Computed values

According to HSE06 hybrid DFT, a (101̄0)-oriented intermetallic NbIrIn surface (P6̄2m) (6.7 Å thick) (remark: doubtful: it includes the strain energy of another functional's geometry) has a surface energy σ of 2.32 J/m².
According to DFT (PBEsol), a (101̄0)-oriented intermetallic PdSn surface (P6₃/mmc) (14.1 Å thick) has a surface energy σ of 1.07 J/m².
According to DFT-LDA, a (100)-oriented intermetallic PdNiSn surface (P2₁/m) (7.7 Å thick) (remark: doubtful: it includes the strain energy of another functional's geometry) has a surface energy σ of 1.60 J/m².
According to MACE-MPA-0 (machine-learned potential), a (112̄0)-oriented intermetallic RuRh₃Co₂ surface (P3m1) (7.9 Å thick) has a surface energy σ of 2.46 J/m².
According to r2SCAN meta-GGA, the (112̄0) surface of Hf₃N₄ (trihafnium tetranitride) (R3̄m) (8.5 Å thick) has a surface energy σ of 2.38 J/m².
According to HSE06 hybrid DFT, a (100)-oriented intermetallic Ir₃CuZn₄ surface (I4/mmm) (10.5 Å thick) (remark: doubtful: it includes the strain energy of another functional's geometry) has a surface energy σ of 1.77 J/m².
According to mBEEF, a (010)-oriented Hf₃Pd₂NiGaAl₂ surface (Amm2) (18.2 Å thick) (remark: doubtful: it includes the strain energy of another functional's geometry) has a surface energy σ of 2.06 J/m².
At the MACE-MPA-0 (machine-learned potential) level, a (001)-oriented intermetallic Ni₅Cu₄ surface (I4/mmm) (7.0 Å thick) shows a surface energy σ of 2.06 J/m².
According to DFT-LDA, the (010) surface of YAgSnTe₃ (yttrium silver tin telluride) (P2₁/m) (8.5 Å thick) (remark: doubtful: it includes the strain energy of another functional's geometry) has a surface energy σ of 0.50 J/m².
According to DFT (PBEsol), the (11-20) surface of PbAl2ZrO6 (P-3m1) (5.2 Å film) has a surface energy σ of 0.70 J/m².
According to HSE03, the (100) surface of Cs₂VF₄ (cesium vanadium fluoride) (I4/mmm) (8.5 Å thick) (remark: not the ground state; doubtful: it includes the strain energy of another functional's geometry) has a surface energy σ of 0.33 J/m².
According to vdW-DF3-opt2, the (110) surface of WPtNi (I4mm) (9.6 Å film) (remark: doubtful: it includes the strain energy of another functional's geometry) has a surface energy σ of 2.93 J/m².
At the DFT (PBEsol) level, the (100) surface of HfZn8 (I4/mmm) (8.3 Å film) shows a surface energy σ of 1.13 J/m².
According to HSE06 hybrid DFT, the (110) surface of RbAgC2 (P4/mmm) (9.5 Å film) has a surface energy σ of 0.13 J/m².
At the PET-OMat-S (machine-learned potential) level, a (101)-oriented intermetallic NbW₃Mo₂ surface (P4/mmm) (12.0 Å thick) shows a surface energy σ of 3.26 J/m².
According to DFT (PBEsol), a (100)-oriented intermetallic ZrTiAg surface (I4mm) (9.3 Å thick) has a surface energy σ of 1.94 J/m².